First-principles data

zinc blende AlAs [F4̄3m], Ni interstitial defect
functional: r2SCAN
remark: a lower state may be missing
unpaired electron count at charge +1: 1
unpaired electron count at charge 0: 0.0
local magnetic moment on the Ni atom in charge state +1, within its PAW sphere: 0.61 Bohr magnetons

vacancy-compensated Ba-doped Pca2₁ Hf₀.₅Zr₀.₅O₂, Ba on 3.12% of cation sites and vacancies on 1.56% of O sites, film orientation (111), biaxial strain +2%, alloy model: one Zr₁₆Hf₁₅BaO₆₃ SQS, domain state: single, tensor axes: 1 = long axis, 3 = P direction from the fluorite reference
functional: LDA
remark: not checked against measurements
elastic stiffness C44: 82 GPa
elastic stiffness C55: 74 GPa
elastic stiffness C66: 107 GPa

the gas-phase dissociation AlMe(Me-amd)⁻ → AlMe + Me-amd⁻, Me-amd: N,N'-dimethylacetamidinato
functional: ωB97M-V//ωB97X-D3(BJ)
remark: not checked against measurements
energy change on dissociation at 0 K: 1.95 eV

amorphous In-Ga oxide (In:Ga = 1:2), O atom (bonded to 1 In and 2 Ga; 2.84 Å from the defect) at an O vacancy holding one H (charge +1; as H on metal; the missing O was bonded to 4 Ga; nearest metals Ga at 1.8 Å, Ga at 2.0 Å, Ga at 2.2 Å, Ga at 2.2 Å and Ga at 3.3 Å)
functional: HSE06 on r2SCAN geometries
remark: such values missed their lab check; a learned potential made the glass
C_Q (e²qQ/h) of ¹⁷O: 5.14 MHz

adsorbate-free monoclinic WO₃(001) surface, ordered monolayer of the thiol C4H10S (R-SH → RS* + H*, R = butyl, H* on a surface anion), packing density 3.69 molecules/nm², 2 per supercell
functional: rev-vdW-DF2
remark: this kind of calculation missed its lab check; protons moved, so the layer isn't quite the equation's product
ML thickness (top atom of uncoated substrate to top atom of film, leaving out H): 4.5 Å

one Bi atom on free-standing monolayer 1H-WSe2 with one W vacancy
functional: rev-vdW-DF2 on r2SCAN+rVV10 geometries
remark: not checked against measurements; a trap on the path costs more to leave; from below, a trap on the path costs more to leave; assumes that the spin changes freely; leaving the opening costs more
crossing barrier from the upper face to the lower face, with the landed adatom as initial state: 1.24 eV
through-layer migration barrier for an atom landing on the lower face, relative to its landing site: 1.24 eV

Ru_4 on ML 1T-HfS₂, lowest-energy structure found, unreacted with the surface
functional: rev-vdW-DF2
remark: the same calculation in r2SCAN+rVV10 missed its lab check; rests on an intact structure that is metastable against reacting with the surface; the flat form isn't level
energy per atom to break the cluster up completely into isolated adatoms on the surface: 0.34 eV
energy to remove one atom from the cluster as an isolated adatom: 0.22 eV
per-atom energy with the bulk metal as zero: 1.91 eV
cluster binding energy per atom with respect to atoms in vacuum (> 0 if bound): 5.25 eV

oxidative addition Mo(CO)₅(g) + CH₃OH(g) → MoH(CH₃O)(CO)₅(g)
functional: PW6B95-D3(BJ)//ωB97X-D3(BJ)
remark: the same calculation in ωB97M-V missed its lab check on transition metals' reaction enthalpies
molar reaction enthalpy ΔrH at T = 298 K: 28.4 kJ/mol

Na single atom on pristine 1H-phase WSe₂ monolayer, free-standing
functional: r2SCAN+rVV10
remark: not checked against measurements
Eb for penetration through the sheet, from the landing site: 6.10 eV

NH₂/NH-terminated a-Si₃N₄ (4.3 NH₂ nm⁻², 4.3 NH nm⁻²), etch step (*N)3SiF + HF(g) → (*N)2SiF2 + *NH (HF breaking the Si-N back bond), cleavage of the 1.78 Å bond of the Si initially coordinated by F at 1.60 Å and N at 1.73, 1.76 and 1.78 Å, cell area 1.16 nm²
functional: r2SCAN+rVV10
remark: one patch of a glass that a learned potential made; one site of one small amorphous model; the surface is metastable, as it has a lower form
highest occupied level of the slab relative to the vacuum level before reaction: -4.91 eV
lowest unoccupied level of the slab relative to the vacuum level before reaction: -1.03 eV
Δμ⊥ per cell (initial surface → TS, outward positive): -0.21 e Å
charge q on the reacting N at the TS geometry by Hirshfeld partitioning: -0.29 e

W2 supported on (2×1)-reconstructed Si₀.₅Ge₀.₅(100) with a single H bonded to each atom of every surface dimer, best structure found, including reacted configurations
functional: r2SCAN+rVV10
remark: this method missed its lab check; it reacts with the surface, and a lower structure may well be missing
energy per atom to break the cluster up completely into isolated adatoms on the surface: 1.38 eV
per-atom energy with the bulk metal as zero: 2.84 eV
cluster binding energy per atom with respect to atoms in vacuum (> 0 if bound): 5.51 eV

Sn-doped InAs (F-43m, 6.25% of In sites substituted, 1.1×10²¹ cm⁻³), ordered neutral dopants, r2SCAN+rVV10 lattice parameters of the pristine host, spin-orbit coupling neglected
functional: HSE06 on r2SCAN geometries
remark: not checked against measurements; the sampled k-points may miss some valleys
Fermi level position with respect to the conduction band edge (EF − Ec): 1.439 eV

Lu3Ir2Ge3 [Cmcm], r2SCAN structure, axes a < b < c
functional: PBEsol
areal ballistic conductance for transport normal to the (001) plane: 0.263 ×10¹⁵ S/m²
areal ballistic conductance for transport normal to the (100) plane: 0.380 ×10¹⁵ S/m²
areal ballistic conductance for transport normal to the (010) plane: 0.260 ×10¹⁵ S/m²
areal ballistic conductance for transport normal to the (110) plane: 0.370 ×10¹⁵ S/m²
areal ballistic conductance for transport normal to the (101) plane: 0.376 ×10¹⁵ S/m²
areal ballistic conductance for transport normal to the (011) plane: 0.257 ×10¹⁵ S/m²

gas-phase negative ion formation via e⁻ + TeO(OH) → Te(OH)⁻ + O
functional: B2GP-PLYP-D3(BJ)//ωB97X-D3(BJ)
remark: not checked against measurements
0 K thermochemical threshold energy: 2.05 eV

beta-Ga₂O₃ [C2/m], Ta interstitial defect
functional: HSE06
remark: a lower state may be missing; spin-orbit coupling matters here, and is left out; less sure for a partly filled d or f shell; an unsure finite-size correction; the host's gap may be too narrow; this method missed its lab check
(3+/5+) level relative to the valence band maximum: 2.94 eV
(3+/5+) level's depth below the conduction band minimum: 1.29 eV

gas-phase ion-pair formation e⁻ + SnH2(NMe2)2 → SnH2(NMe2)⁺ + NMe2⁻ + e⁻
functional: PBE0-D3(BJ)//ωB97X-D3(BJ)
remark: not checked against measurements
0 K thermochemical threshold energy: 8.56 eV